{"compound": "Au3Fe", "space_group": "C2/m, no. 12", "method": "GGA-PBEsol", "average distance from the Au site to its 12 nearest neighbors [Å]": 2.826}